## Bi1 F6 Sb1 [Amm2, No. 38]
GGA-PBEsol results
mean electronic relative permittivity: 3.653
long-wavelength refractive index (mean over directions): 1.911